We ran DFT (PBEsol) on a neutral In interstitial in YRuIn3 (Pm-3m) (30-atom cell, from the pure elements) and found that its formation energy is 2.64 eV.

We ran r2SCAN+SOC on V_Pd[0] in Sr₃PdGa₃ (No. 2) (28-atom supercell, referenced to the pure elements) (remark: doubtful: it includes the strain energy of another functional's geometry) and found that its formation energy is 2.05 eV.